First-principles data

We ran r²SCAN on CsCl-type LaIn [Pm-3m] and found that its plasma energy in r2SCAN is 3.17 eV, its resistivity at 300 K of a square wire 8 nm wide in r2SCAN is 86.7 μΩ cm, its phonon-limited resistivity at 77 K by Ziman's formula in r2SCAN is 10.61 μΩ cm, its rise of the phonon-limited resistivity with temperature at 300 K in r2SCAN is 0.34 % per K, its Drude lifetime of the electrons at 300 K in r2SCAN is 10.6 fs and its ratio of the highest to the lowest resistivity by direction in r2SCAN is 1.
When Li2ZnMo2N4 [P-3m1] (temperature: 300) is calculated with Boltzmann equation in PET-MAD, on a structure that the potential relaxed and DFT didn't, the share of the lattice thermal conductivity that is tunnelling between modes at 300 K by the Boltzmann equation in a learned potential is 1 %, the share of the heat-carrying phonons' scattering that is by four-phonon collisions at 300 K by the Boltzmann equation in a learned potential is 6 %, the free path beyond which half of the heat is carried at 300 K by the Boltzmann equation in a learned potential is 32.7 nm, the lattice thermal conductivity along a at 300 K by the Boltzmann equation in a learned potential is 37.01 W/(m K), the lattice thermal conductivity along b at 300 K by the Boltzmann equation in a learned potential is 37.01 W/(m K) and the lattice thermal conductivity along c at 300 K by the Boltzmann equation in a learned potential is 3.01 W/(m K).
We ran r2SCAN+rVV10 with independent particles and G0W0's gap on RaThTe4 [P21] (gap: G0W0, wavelength: 1064, thickness: 500) and found that its electronic permittivity by independent particles is 14.60.
We ran PET-OMAD, anharmonic (SCPH), on a structure that the potential relaxed and DFT didn't on Zr4CN3 [P4/mmm] (temperature: 300) and found that its lowest static frequency in the superlattice at 300 K by SCPH in a learned potential is 69 cm⁻¹, its static frequency of the softest mode that doubles the cell at 300 K by SCPH in a learned potential is 69 cm⁻¹, its anharmonicity σ at 300 K by SCPH in a learned potential is 0.16, its vibrational free energy at 300 K by SCPH in a learned potential is 39.9 meV per atom and its temperature from which it is stable by SCPH in a learned potential is 0.0 K.
When BiBrF2 [P21/m] is calculated with r2SCAN+rVV10, the highest vibration at Γ, without the longitudinal shift is 430 cm⁻¹, the strongest Raman line between 120 and 400 cm⁻¹ is 163 cm⁻¹, the scattering efficiency of the strongest Raman line between 120 and 400 cm⁻¹ is 85.1 10⁻⁹ per cm and steradian, the scattering efficiency of all the Raman lines between 120 and 400 cm⁻¹, longitudinal ones aside is 202.6 10⁻⁹ per cm and steradian and the share of the strongest Raman line between 120 and 400 cm⁻¹ in the spectrum's area is 0.0 %.
We ran r2SCAN+rVV10 on NaNbS2 [P-6m2] and found that its density-of-states mass of the electrons is 1.97 mₑ, its electron mass in the lightest direction is 0.44 mₑ, its electron mass in the heaviest direction is 0.72 mₑ, its electrons' distance to the next band at their edge is 1.15 eV, its density-of-states mass of the holes is 0.69 mₑ and its hole mass in the lightest direction is 0.45 mₑ.
We ran PBE with spin-orbit coupling, by independent particles and with the shift to HSE06's gap, at 589 nm on BIBO (BiBO) (gap: HSE06, wavelength: 589, thickness: 500) and found that its refractive index at 589 nm, if that lies below the direct gap with spin-orbit coupling is 1.90 and its birefringence at 589 nm, if that lies below the direct gap with spin-orbit coupling is 0.165.
We ran r²SCAN on SrCu2P2 [I4/mmm] and found that its energy of formation is -0.6 eV per atom.
We ran r²SCAN on CoSb2-type rhodium diphosphide and found that its share of the heat-carrying phonons' scattering that is by four-phonon collisions at 300 K by the Boltzmann equation in r2SCAN is 2 %.
We ran GGA-PBE on InIrSe [Pmn21] (remark: without LO-TO splitting) and found that its top optical phonon is 247 cm⁻¹.
We ran r²SCAN on barium hydride bromide [P4/nmm] and found that its density is 4.73 g/cm³, its energy above competing phases is -47 meV/atom and its cohesive energy is 3.57 eV/atom. When it is measured, the density is 4.69 g/cm³ (PbFCl type).
We ran HSE on ThTiBr8 [P-43m] and found that its calculated band gap is 3.7 eV.
We ran GGA-PBEsol on Ti3Cd2 [I4/mmm] and found that its logarithmic mean energy of the phonons that couple is 20.2 meV, its London penetration depth without defects is 70 nm, its coherence length without defects is 2891 nm, its product of λ and the phonons' mean square energy is 195 meV² and its thermodynamic critical field at 0 K is 1 mT.
We ran AMSET (r2SCAN's bands fitted to HSE06's, with spin-orbit coupling) on YHSe [P-6m2] and found that its mobility of holes at 300 K by AMSET is 230 cm²/(V s), its peak power factor with holes at 300 K by AMSET is 8.2 μW/(cm K²), its Seebeck coefficient with 10¹⁹ holes per cm³ at 300 K by AMSET is 151 μV/K, its conductivity with 10¹⁹ holes per cm³ at 300 K by AMSET is 338 S/cm, its peak figure of merit with holes at 300 K for an assumed lattice is 0.19 and its mobility of holes at 300 K by AMSET along the second-best axis is 315 cm²/(V s).
When Ba2BeF6 [Fm-3m] is calculated with HSE, the volume is 14 Å³ per atom.
When Pb2SnIF5 [Cm] is calculated with r²SCAN, the net moment is 0.0 μB per atom.